## In2AlGaP2As2 [Pm]
RPBE results
energy of mixing from InGaPAs and InAlPAs in the Pmn21 structure: 0.671 meV/atom